Simulation summary

Within RPBE//rev-vdW-DF2, CH3CH(CH2)CH3 ligand loss from adsorbed Al(CH3CH(CH2)CH3)2, Al(CH3CH(CH2)CH3)2* → Al(CH3CH(CH2)CH3)* + CH3CH(CH2)CH3*, on the Al-terminated Ni2Al3(10-11) surface (remark: the saddle has no imaginary mode on a rigid slab; the top lies below the separated reactants or products) is found to have an activation barrier from the adsorbed reactant of -0.02 eV. Fe replacing Al (FeAl) in rhombohedral perovskite lanthanum aluminum oxide (lowest-energy configuration for each charge state) was studied in r2SCAN (remark: rough, as the host's stress is far from linear; not checked against measurements), where its pressure coefficient of the transition level's height above the valence band (0/-1) equals 23 meV/GPa and its pressure coefficient of the transition level's depth below the conduction band (0/-1) equals -29 meV/GPa. The Si–Lu complex (SiHf–LuHf) in monoclinic hafnium dioxide [P21/c, #14] (charge 0, spin 1/2, about C1 symmetry, nucleus: O with 1 Si at 1.74 Å, 1 Hf at 2.24 Å and 1 Lu at 2.85 Å, 2.12 Å from the atom with the most spin) was studied in DD-PBE0 on HSE06 geometries (remark: a lower, rearranged state exists), where its isotropic ¹⁷O hyperfine coupling a equals -64.6 MHz, its axial ¹⁷O hyperfine coupling b (A∥ = a + 2b) equals -77.6 MHz, its quadrupole coupling eQVzz/h of ¹⁷O equals 8.29 MHz and its net spin on the atom (in its Voronoi cell) equals 0.477 electrons. An N atom (in C9H17N2Zr; bonded to 2 C and Zr, and to Ti of the surface; one of 2 alike) of the adsorbed product of the step ZrCp(NMe2)3 → Zr(C5H5)(NMe2)2* + NMe2* on bare, unpassivated (100) TiN (adsorbed at a surface density of 0.86 × 10¹⁴ per cm²) was studied in r2SCAN on r2SCAN+rVV10 geometries (remark: the program warned about the relaxation's electronic state; the product may have lower forms), where its Bader charge of N (ground state) equals -1.32 e, its Bader charge of N (with the core hole, counting its charge) equals -1.23 e and its adsorbate's gain of Bader electrons with the core hole (which overstates the charge transfer) equals 0.71. Within ωB97M-V/SMD//B3LYP-D4 with 12 explicit outer waters, [Ge(C3H2O4)2(OH)(H2O)]- in aqueous media (octahedral, singlet, ligand bound by 4 carboxyl O; ligand, in any protonation state: malonate) is found to have a total intrinsic atomic orbital charge on the outer waters of -0.19 e. Within rev-vdW-DF2, the band of the Si-Al stretch of Al bonded to two Al, C, N and Si (one mode per cell) at the reacting site after the step SiMe3* → SiMe2* + Me* (earlier: SiMe3(NMe2) dissociates at its bond to NMe2) on bare Al(111) (1.1 nm² cell) (remark: such values missed their lab check in r2SCAN+rVV10; the product may have lower forms) is found to have a harmonic wavenumber of 362 cm-1. Within r2SCAN, a single H substituting for one O in amorphous Sn–Zn oxide of composition Sn:Zn = 2:1 (site-averaged value) (remark: a learned potential made the glass; not checked against measurements) is found to have a reaction energy per H of filling the vacancy from H2 gas (negative if favourable) (charge 0 when empty and +1 when filled, Fermi level at the conduction band minimum) of -0.84 eV and a reaction energy per H of filling the vacancy from H2 gas (negative if favourable) (charge +2 when empty and +1 when filled, Fermi level at the conduction band minimum) of -0.26 eV. Within r2SCAN+rVV10, a short-circuited TaN(111)/Hf0.5Zr0.5O2(001)/TaN(111) capacitor with a polar Pca2_1 film and Ta-terminated electrodes (8 cation planes thick, ordered alloy, rock-salt TaN strained to fit the film, abrupt single-domain model, polarization counted from cubic fluorite, with 1/2 O added for each outermost cation at its top interface, polarized away from the top interface, at the interface that the polarization points away from) (remark: not checked against measurements; an electrode reconstructed) is found to have an areal density of contacts from the film's Hf to the electrode's Ta of 11.4 per nm², a shortest length of contacts from the film's Hf to the electrode's Ta of 3.13 Å and a mean length of contacts from the film's Hf to the electrode's Ta of 3.45 Å. Within r2SCAN, Fe replacing Ni (FeNi) in Ni3Si (trinickel silicide) [Pm-3m, #221] (remark: not checked against measurements) is found to have a solution energy (against bulk Fe and bulk Ni) of 0.54 eV. An ordered monolayer of the aminosilane C8H21NSi (O-H* + R-SiMe2(NMe2) → O-SiMe2R* + HNMe2, R = butyl) on 4H-SiC (0001) bearing a single OH on each uppermost Si atom (3.05 molecules/nm², 1 per cell) was studied in rev-vdW-DF2 (remark: not checked against measurements; on the hexagonally stacked one of this polytype's two terraces; the reference surface relaxed to a lower form), where its reaction energy per molecule (from the uncoated surface and the gas, negative if favourable) equals -0.37 eV and its reaction energy per area (from the uncoated surface and the gas, negative if favourable) equals -1.1 eV/nm². Within PBEsol on HSE06 geometries, Al on B's site next to O on N's site in h-BN [P63/mmc] (at the measured lattice, charge 0, spin 1/2, about Cs symmetry, nucleus: Al with 3 N at 1.78 to 2.26 Å and 1 O at 1.88 Å, part of the defect, 2.34 Å from the atom with the most spin) is found to have a quadrupole coupling eQVzz/h of ²⁷Al of 17.6 MHz and a net spin on the atom (in its Voronoi cell) of 0.247 electrons. Within rev-vdW-DF2, Mo at one outermost-plane N site of the N-terminated ε-TaN(10-11) slab (relaxed Mo position: off-site) is found to have a height of Mo above the clean surface's top atoms of 0.68 Å, a displacement of Mo from the lattice site of 1.23 Å, a distance from Mo to the nearest N of 2.19 Å, a distance from Mo to the nearest Ta of 2.51 Å, a Bader charge of Mo of -0.23 e and a largest displacement of a host atom of 0.14 Å. the product complex of the gas-phase protolysis Rh(Me-amd)(CO)2 + HBr → RhBr(CO)2 + HMe-amd (singlet; HMe-amd: N,N'-dimethylacetamidine, Me-amd: N,N'-dimethylacetamidinate) was studied in PBE0-D3(BJ)//ωB97X-D3(BJ) (remark: not checked against measurements), where its enthalpy at 298 K relative to the separated reactants equals -155.9 kJ/mol. the clean hexagonal La2O3(0001) surface after substitution of 7.5 O nm⁻² by 2 F each (1.20 nm² supercell) was studied in r2SCAN+rVV10 (remark: a rebuilt layer, which a real surface needn't reach), where its mean Bader charge (added F bonded to 4 La, with at least one of those over 0.6 Å above it) equals -0.83 e and its mean F-La bond length (added F bonded to 4 La, with at least one of those over 0.6 Å above it) equals 2.484 Å. Within HSE06 on r2SCAN geometries, an O atom (neighbours Zn at 1.94 Å (which has 5 O), Ga at 1.96 Å (3 O), Zn at 2.02 Å (4 O), Zn at 2.13 Å (4 O); 2.02 Å from the defect) at an O vacancy holding one H (charge -1; as H on metal; the missing O was bonded to 1 Ga and 2 Zn; nearest metals Zn at 1.3 Å, Zn at 2.0 Å, Ga at 2.7 Å, Ga at 3.2 Å and Ga at 3.4 Å) in amorphous Ga-Zn-O with Ga:Zn = 1:2 (remark: such values missed their lab check; a learned potential made the glass; metals trap two of the electrons, and in HSE06 such forms are almost never as stable as charge +1) is found to have a quadrupole coupling C_Q of ¹⁷O of 1.58 MHz and a field-gradient asymmetry η of 0.28. Within PBEsol on rescaled r2SCAN geometries, decohesion at a (111) layer of zinc atoms substituting for iridium in Ir (iridium) [Fm-3m, #225] (Γ_Zn = 3.91 nm⁻² (1 per 4 primitive 2D cells), cell charge q = 0, cleaved between atomic planes spaced by 2.22 Å) (remark: not checked against measurements) is found to have a change in the rigid work of separation per Zn atom (from the pure crystal's) of -0.25 eV, a peak traction (in rigid separation, estimated at r2SCAN's peak opening) of 41.8 GPa and a relative change in the peak traction (from the pure crystal's, estimated at r2SCAN's peak opening) of -6.6 %. the dissociation of SiH2I2* into SiHI2* and H* on the Si-terminated C54 TiSi2(111) surface precovered with 5.9 I atoms/nm² (supercell area of 1.36 nm²) was studied in RPBE//rev-vdW-DF2 (remark: not checked against measurements; the surface itself rearranges; the layer rearranges into a higher form than its reference, and a lower one may exist; the layer has a lower arrangement that the search missed), where its reaction energy (each species adsorbed separately) equals 0.90 eV. The reaction Ge-O + CH3OH → Ge-OCH3 + H-O of one molecule with one Ge-O bond in amorphous GeO2 (at one 1.76 Å bond picked as typical, with the attacked Ge bonded to 4 O, and the leaving O to 2 Ge at an angle of 126° to the bond) was studied in transition-state theory on r2SCAN+rVV10 (remark: not checked against measurements; a learned potential made the glass; the attacked bond doesn't fully break; no tunnelling or back reaction), where its log10 of the prefactor in s⁻¹ (including the zero-point term, 900 °C) equals 13.5. Within r2SCAN+rVV10 on rev-vdW-DF2 geometries, an ordered monolayer of the alkyne C10H18 (C-H* + R-C≡CH → C-CH=CHR*, R = octyl) on diamond(111), with one H on each top C atom (3.65 molecules per nm², 1 per cell) (remark: this kind of calculation missed its lab check; such changes were mostly too negative) is found to have a change in work function on coating (the step in the vacuum level, with no band bending) of -0.40 eV. A C atom (bonded to 3 H and Al; one of 2 alike) of intact adsorbed AlMe2Cl on hydroxylated anatase TiO2 (001) facet with 4.7 singly coordinated OH groups per nm² (adsorbed at a surface density of 0.78 × 10¹⁴ per cm²) was studied in PBEsol ΔSCF on r2SCAN+rVV10 geometries (remark: not checked against measurements; the real surface's full reconstruction is left out; at best metastable, as a reacted form is lower), where its core-level C 1s binding-energy shift (relative to C bonded to 3 H and Al in gaseous AlMe2Cl) equals -1.54 eV. Within r2SCAN, Ar solute at the Σ19 (116)/[1-10] symmetrical tilt grain boundary of bcc Mo (Mo substitutional site, 1.9 Å off the boundary plane, 1 solute/0.61 nm²) (remark: this method missed its lab check) is found to have a segregation energy from a substitutional site in bulk Mo (negative if bound) of -2.36 eV. An O atom (neighbours Ga at 1.85 Å (which has 5 O), Ga at 1.89 Å (5 O), Zn at 2.18 Å (4 O); 2.87 Å from the defect) at an O vacancy holding one H (charge -1; as H on metal; the missing O was bonded to 1 In, 1 Ga and 1 Zn; nearest metals In at 1.8 Å, Zn at 2.1 Å, Ga at 2.3 Å, In at 3.2 Å and In at 3.3 Å) in amorphous multicomponent oxide with In, Ga and Zn cations in a mole ratio of 2:3:1 was studied in LAK ΔSCF on r2SCAN geometries (remark: not checked against measurements; a learned potential made the glass; it may ionize in a larger cell; metals trap two of the electrons, and in HSE06 such forms are almost never as stable as charge +1; includes a lasting rearrangement of the glass; without the cell's charged background, about 0.2 eV higher per unit of positive charge), where its core-level O 1s binding-energy shift (relative to its element's mean in the defect-free film) equals -0.28 eV. Within r2SCAN, a Zn atom (neighbours O at 1.96, 1.96 and 1.98 Å; H at 1.62 Å; nearest metal Zn at 2.69 Å; 1.62 Å from the defect) at an O vacancy holding one H (charge +1; as H on metal; the missing O was bonded to 3 In and 1 Zn; nearest metals Zn at 1.9 Å, In at 2.1 Å, In at 2.2 Å, In at 2.8 Å and Zn at 3.0 Å) in amorphous In-Ga-Zn oxide (In:Ga:Zn = 5:1:3) (remark: not checked against measurements; a learned potential made the glass; without the cell's charged background, about 0.2 eV higher per unit of positive charge; with the core hole its sign may differ) is found to have an initial-state Zn 1s binding-energy shift (relative to its element's mean in the defect-free film) of 0.69 eV and an initial-state Zn 1s binding-energy shift (relative to the same atom without the defect) of 0.81 eV. Within HSE06, a vacancy of Zn in zinc-blende ZnSe [F-43m] (in its lowest form at each charge) (remark: not checked against measurements) is found to have a change in formation energy at a hydrostatic volume change of -1.5% (charge -2, Fermi level at the valence band top) of -77 meV, a change in formation energy at a hydrostatic volume change of +1.5% (charge -2, Fermi level at the valence band top) of 59 meV, a change in formation energy at -2% biaxial strain in the (001) plane in the most favourable orientation (charge -2, Fermi level at the valence band top) of -218 meV, a change in formation energy at +2% biaxial strain in the (001) plane in the most favourable orientation (charge -2, Fermi level at the valence band top) of -141 meV, a change in formation energy at -1% strain under uniaxial stress along [110] in the most favourable orientation (charge -2, Fermi level at the valence band top) of -112 meV and a change in formation energy at +1% strain under uniaxial stress along [110] in the most favourable orientation (charge -2, Fermi level at the valence band top) of -34 meV.